First-principles data

When In₃Al₂Ga₂N₂As₅ [Cm] is calculated with r2SCAN, the average distance from the N site to its 4 nearest neighbors is 2.169 Å.
We ran r2SCAN on In3Ga2N2As3 [Cm] and found that its average distance from the N site to its 4 nearest neighbors is 2.169 Å.